Computed values

hybrid DFT (HSE06) run on tetragonal barium praseodymium zinc oxide BaPr₂ZnO₅ (I4/mcm) (remark: 4f levels left out) finished: computed band-gap energy = 4.5 eV
DFT (r2SCAN) run on rhombohedral hafnium titanium nitride Hf₂Ti₂N₃ (R-3m) finished: computed band-gap energy = 0.0 eV
hybrid DFT (HSE06) run on tetragonal barium strontium zirconium oxide BaSr₃Zr₄O₁₂ (P4/mmm) finished: computed band-gap energy = 4.8 eV
r2SCANh run on tetragonal Ag7 B8 In1 O32 Zn16 (I-42m) finished: computed band-gap energy = 1.3 eV
DFT (r2SCAN) run on monoclinic calcium titanium fluoride CaTiF₅ (C2/c) finished: computed band-gap energy = 1.0 eV
hybrid DFT (HSE06) run on Hg2BeTe3 (Cc) finished: computed band-gap energy = 1.2 eV
DFT (r2SCAN) run on monoclinic Cu2 Hg1 S1 Se3 Sn1 (Cm) finished: computed band-gap energy = 0.0 eV
hybrid DFT (HSE06) run on orthorhombic lanthanum indium sulfide LaInS₃ (Pnma) finished: computed band-gap energy = 1.8 eV
an optimally tuned hybrid with spin-orbit coupling run on tetragonal Ga2 S2 Se1 (I4₁md) finished: computed band-gap energy = 4.2 eV
hybrid DFT (HSE06) run on Cu16Fe7ScSn8Se32 (I-42m) finished: computed band-gap energy = 0.0 eV
r2SCAN+rVV10 run on monoclinic tungsten arsenide WAs₂ (C2/m), nonmagnetic calculation finished: computed band-gap energy = 0.0 eV
r2SCAN+rVV10 run on CuBe (Pm-3m) finished: computed band-gap energy = 0.0 eV